Simulation summary

Within r2SCAN meta-GGA, the Mg-Pt-Sn compound MgPt<sub>4</sub>Sn<sub>7</sub> (P-43m, #215) is found to have an incompressibility of 105 GPa.
the beryllium hafnium telluride BeHfTe<sub>3</sub> (Cmc2<sub>1</sub>, #36) was studied in HSE06+D3, where its theoretical band gap equals 0.12 eV.
Within r²SCAN+rVV10, the cesium lithium telluride Cs<sub>3</sub>Li<sub>2</sub>Te<sub>2</sub> (I4/mmm, #139) is found to have an E<sub>f</sub> of -1.05 eV per atom.
Within HSE06 hybrid DFT, Sr<sub>3</sub>LaAlNb<sub>4</sub>SiO<sub>14</sub> (P2<sub>1</sub>, #4) is found to have a theoretical band gap of 2.35 eV.
The (201) surface of Li-Ca-Cu-Al compound LiCaCu<sub>2</sub>Al<sub>2</sub> (Cmmm, #65) was studied in GGA-PBEsol, where its specific surface energy equals 1.10 J/m2.
Within HSE06 hybrid DFT, LiY<sub>7</sub>Ni<sub>7</sub>TiF<sub>40</sub> (P1, #1) is found to have a mass density of 3.85 g/cc and an energy relative to competing phases of 56 meV per atom.
Within HSE06 hybrid DFT, Cu<sub>2</sub>BeGeS<sub>4</sub> (I-42m, #121) is found to have a theoretical minimum direct energy gap of 1.65 eV and a theoretical electronic band gap E<sub>g</sub> with SOC included of 1.54 eV.
the lead indium tin sulfide PbIn<sub>32</sub>Sn<sub>8</sub>S<sub>31</sub> (P1, #1) was studied in HSEsol, where its net magnetization equals 0.00 μB per atom.
LaRu2C2 (Fddd) was studied in r2SCAN meta-GGA, where its net magnetization equals 0.00 μB per atom.
RbMgVO4 (Pnma) was studied in r2SCAN meta-GGA, where its mass density equals 2.89 g/cc, its energy relative to competing phases equals 21 meV per atom and its cohesive energy of the solid equals 5.31 eV per atom.
ZnGeO<sub>3</sub> (C2/c, #15) was studied in G₀W₀@r²SCAN (with r²SCAN's spin-orbit coupling added), where its theoretical smallest direct gap from G0W0 with spin-orbit coupling equals 4.76 eV and its theoretical difference between the direct and fundamental band gaps (G0W0+SOC) equals 0.16 eV.
Within HSE06 hybrid DFT, LiBaTeF (P4/nmm, #129) is found to have a theoretical minimum direct energy gap of 3.38 eV.
the sodium cadmium oxide NaCd<sub>3</sub>O<sub>4</sub> (Pm-3m, #221) was studied in r2SCAN meta-GGA (remark: the magnetic order is undecided), where its maximum local magnetic moment equals 0.16 Bohr magnetons, its magnetization equals 0.08 T, its absolute value of the spin polarization at E<sub>F</sub> equals 30 % and its energy by which FM order is favored over the best competing order equals 3 meV per magnetic atom.
Within r²SCAN+rVV10, the sodium ruthenium hydride Na<sub>4</sub>RuH<sub>6</sub> (P4/mnc, #128) (face: (0 0 1)) is found to have an A({001})/A<sub>total</sub> from the Wulff construction of 2 %.
K<sub>3</sub>Bi<sub>2</sub>(AsO<sub>4</sub>)<sub>3</sub> (C2/c, #15) was studied in r2SCAN meta-GGA, where its net magnetization equals 0.00 μB per atom.
The (010) surface of KMoO3 (Cmcm) was studied in r2SCAN meta-GGA, where its E<sub>vac</sub> − E<sub>F</sub> equals 1.81 eV.
Within r2SCAN meta-GGA, Pd<sub>2</sub>PTe<sub>3</sub> (P-3m1, #164) is found to have a shear modulus of 16 GPa and an E of 43 GPa.
Within r2SCAN meta-GGA, the yttrium manganese iron oxide YMnFeO<sub>4</sub> (Pnma, #62) is found to have an incompressibility of 129 GPa.
Within r2SCAN meta-GGA, the (110) surface of Y<sub>2</sub>O<sub>2</sub>(CO<sub>3</sub>) (Cmcm, #63) is found to have an E<sub>vac</sub> − E<sub>VBM</sub> of 6.71 eV.
Within r2SCAN meta-GGA, the (011) surface of CdIn3GeN5 (C2221) is found to have a specific surface energy of 1.55 J/m2.
Rb2Fe2SnSi5O16 (P1) was studied in r²SCAN+U, where its incompressibility equals 52 GPa.
the platinum titanium nitride Pt<sub>2</sub>Ti<sub>5</sub>N<sub>4</sub> (P-3m1, #164) was studied in DFT-LDA, where its mass density equals 9.66 g/cc, its energy relative to competing phases equals 71 meV per atom and its density of states at the Fermi level equals 0.58 per eV per atom.
AgAsBa₂Li₂Te₂ (P6₃/mmc) was studied in r²SCANh, where its net magnetization equals 0.00 μB per atom.
Li2CaAl2O2N2 (P42/m) was studied in HSE06 hybrid DFT, where its net magnetization equals 0.00 μB per atom.